Calculations on an In atom (bonded to 5 O; 3.04 Å from the defect) at interstitial H (charge -1; as a hydroxyl; nearest metals In at 2.7 Å, In at 2.8 Å, In at 2.9 Å, In at 3.0 Å and In at 3.1 Å) in amorphous In<sub>2</sub>O<sub>3</sub> with HSE06 on r2SCAN geometries (remark: such values missed their lab check, which had only other elements; a learned potential made the glass; it may ionize in a larger cell; metals trap two of the electrons, and in HSE06 such forms are almost never as stable as charge +1; the sign means little, as η is near 1) yield a nuclear quadrupole interaction constant C_Q(¹¹⁵In) of -147 MHz.
With DD-PBE0 on HSE06 geometries, we obtain for an iron interstitial defect in zinc-blende SiGe (an ordered alloy, charge +1, spin 3/2, about C3v symmetry, nucleus: Fe with 4 Si at 2.45 to 2.50 Å and 6 Ge at 2.77 to 2.85 Å, part of the defect and with the most spin) a Voronoi spin population of the atom of 2.565 electrons.
Calculations on the reaction O-H* + Hf(NMe2)4 → O-Hf(NMe2)3* + HNMe2 (Hf(NMe2)4 = tetrakis(dimethylamido)hafnium) at a full inhibitor layer of methanethiol (bound by MeSH + OH* → CH3S* + H2O; 3.3 per nm²) on amorphous HfO<sub>2</sub> surface bearing 6.7 OH groups per nm² (1.19 nm² of surface per supercell) with HSE06-D3(BJ)//r2SCAN+rVV10 (remark: not checked against measurements; one patch of a glass that a learned potential made) yield a ΔE<sub>rxn</sub> (separated reactants → adsorbed products) of -1.83 eV and an overall reaction energy, separated reactants to separated products of -1.36 eV.
Calculations on the aqueous SiH(SiH<sub>3</sub>)<sub>2</sub>-GeH<sub>3</sub> + F⁻ reaction (Si–Ge cleavage, SiGe cluster model) (explicit solvation by 3 further H2O, 1 mol dm⁻³ etchant, by an associative mechanism) with PBE0-D3(BJ)/SMD//B3LYP-D4 (remark: this method missed its lab check; ωB97M-V's barriers for Ge and SiGe are far above those from measured etch rates) yield an overall free-energy barrier ΔG‡ (25 °C, largest climb from the reactants or any earlier minimum) of 107.3 kJ/mol and a base-10 logarithm of the per-bond Eyring rate in s⁻¹ at 25 °C and an etchant concentration of 1 mol L⁻¹ of -6.0.
With optB88-vdW//rev-vdW-DF2, we obtain for HCOOH* → HCOO* + H* on Mo(110) precovered with 2.7 CH<sub>2</sub>CHCH<sub>2</sub>/nm² (slab area 1.12 × 10⁻¹⁴ cm² per cell) (remark: the same calculation in rev-vdW-DF2 missed its lab check on clean surfaces' barriers; the barrier may be too high, as the path starts above the reactants' lowest state; any barrier to entering the layer is left out) an E<sub>TS</sub> relative to the gas-phase reactant of -0.83 eV.
Calculations on *PF<sub>2</sub> → *PF + *F over Ru(0001) with harmonic transition-state theory on RPBE//rev-vdW-DF2 yield a log10 k<sub>f</sub>(200 °C) in s⁻¹ of 5.4, a log10 k<sub>f</sub>(300 °C) in s⁻¹ of 6.7, a log10 k<sub>f</sub>(400 °C) in s⁻¹ of 7.6 and a log10(k<sub>rev</sub>/s⁻¹) at 300 °C, per site at unit coverages of 5.8.
Calculations on a Si atom (bonded to 4 O at 1.61 to 1.68 Å; 3.3 Å from the defect's centre; 0.6 Å into the amorphous SiO2 from the interface) at an O vacancy with added 2 H (charge +4; 0.9 Å into the amorphous SiO2 from the interface) in a stack of m-HfO<sub>2</sub>(001) on a-SiO<sub>2</sub> with HSE06 (remark: one small model of the interface; includes a wider rearrangement of the stack; atoms move off their sites; the passivant doesn't stay bonded at the defect; the defect has rebonded away from its first site) yield an IAO-derived net atomic charge q(Si) in the ground state of 1.78 e.
Calculations on ZnMe2 adsorbed on hydroxylated wurtzite ZnO(0001), with 5.6 bridging OH per nm² (coverage 0.92 per nm², reacted: split into ZnCH3 (on O) and CH3 (on Zn), 1 Zn-C bond opened) with rev-vdW-DF2//r2SCAN+rVV10 (remark: not checked against measurements; the slab has an unscreened polarization field; other products may be lower) yield a reactive adsorption energy from the gas (negative if exothermic) of -1.43 eV.